{"compound": "bare Si(100), with buckled dimers (p(2×2))", "system": "gain peak (mostly the rock of CH3 bonded to C; the higher in wavenumber of 2 such) in the infrared difference spectrum (after less before, reacting groups only, field normal to the surface, 20 cm-1 line width) of the step Hf(NEtMe)4 → Hf(NEtMe)3* + NEtMe*, 1.2 nm² cell", "method": "r2SCAN+rVV10", "remark": "not checked against measurements; this method's intensities are noisy on Si and Ge, and weak ones by twofold or more; the product may have lower forms", "increase in infrared intensity per cell (equivalent single line of the same height) [km/mol]": 10}
{"compound": "a-SiO2 (4.1 OH/nm²)", "system": "gain peak (mostly the Si-H stretch of SiH bonded to Cl and two O) in the infrared difference spectrum (after less before, reacting groups only, field normal to the surface, 20 cm-1 line width) of the step O-SiHCl2* + H2O → O-SiHCl(OH)* + HCl (earlier: SiHCl3 binds at O-H and loses Cl as HCl), 1.5 nm² surface cell", "method": "r2SCAN+rVV10", "remark": "not checked against measurements; one small patch, and a learned potential made the glass; the product may have lower forms", "increase in infrared intensity per cell (equivalent single line of the same height) [km/mol]": 36}